r2SCAN+D3(BJ)-ATM gives CdLuOP (R$\bar{3}$m, no. 166) (remark: doubtful) an average ε$_∞$ of 7.879 and a mean long-wavelength refractive index of 2.807.
PET-MAD-S 1.6 (machine-learned potential) predicts that beta-NaFeO2-type zinc germanium nitride (+2% [100] uniaxial strain, lateral dimensions fixed) has a strain energy E$_s$ of 4.542 meV atom⁻¹ and an applied uniaxial stress (σ > 0 for tension) of 6.326 GPa.
r2SCAN meta-GGA gives Pd$_5$Pt (P4/mmm, no. 123) a lowest zone-centre optic mode frequency (negative when imaginary) of 60.84 1/cm.
PET-MAD-S 1.6 (machine-learned potential) gives InLiMoOs (F$\bar{4}$3m, no. 216) an enthalpy of formation of 0.06 eV per atom.